crystal & space group & case & method & remark & result \\
\hline
InGaZnO4 & P2/m & vacancy of In next to a vacancy of O, Ga and Zn ordered in rows, charge 0, spin 1/2, on the In site with 6 O at a mean 2.19 Å and the O site with 3 In and 1 Zn at a mean 2.12 Å, about Cs symmetry, nucleus: Ga with 5 O at 1.87 to 2.16 Å, 3.71 Å from the atom with the most spin, mean of 2 alike & HSE06 & the isotropic part lacks core polarization & gallium-69 hyperfine parameter along the principal axis of weakest coupling -2.18 MHz; intermediate-magnitude principal value of the ⁶⁹Ga hyperfine tensor -3.25 MHz; ⁶⁹Ga A-tensor eigenvalue of largest magnitude -3.35 MHz \\
BOC(CH$_3$)(CHC(CH$_3$)(O))* → acac* + B* on the Ru(0001) surface & - & acac: acetylacetonate & r2SCAN+rVV10//rev-vdW-DF2 & the same calculation in rev-vdW-DF2 missed its lab check & activation barrier relative to the adsorbed reactant 1.17 eV \\
a-SiO$_2$ (4.1 OH/nm²) & - & tetrakis(dimethylamido)hafnium adsorbed on a full inhibitor layer of acetic acid (bound by AcOH + OH* → C2H3O2* + H2O; 3.4 per nm²), cell footprint 1.45 nm², gas pressure set to 10 Pa & transition-state theory on rev-vdW-DF2//r2SCAN+rVV10 & not checked against measurements; one patch of a glass that a learned potential made; the slab has a lower form; with estimated vibrations & log10(equilibrium coverage) of the molecularly adsorbed species at 250 °C, as a fraction of sites and with reactions neglected -11.3 \\
atomic O adsorbed on Mo(110) precovered with 1.1 PhEt per nm² & - & 1.75 nm² cell, PhEt: ethylbenzene & optB88-vdW//rev-vdW-DF2 & the same calculation in rev-vdW-DF2 missed its lab check on clean surfaces; the clean surface's cell may differ in width & E$_{ads}$ − E$_{ads}$(clean surface), positive if weaker -0.03 eV \\
hydroxylated monoclinic HfO$_2$(-111) with 2.3 terminal and 2.3 bridging OH/nm² & - & reaction O-MoO2Cl* + H2O → O-MoO2(OH)* + HCl (co-reactant's ligand exchange; following O-H* + MoO2Cl2 → O-MoO2Cl* + HCl; the grafted Mo is bonded to two O of the surface), A = 1.31 nm² per surface cell & RPBE//r2SCAN+rVV10 & not checked against measurements & adsorption energy prior to reaction, negative for binding -0.76 eV; energy change on going from the separated reactants to the separated products 0.31 eV; reaction energy from separated reactants to adsorbed products, before desorption 0.31 eV; desorption energy of the volatile product 0.00 eV \\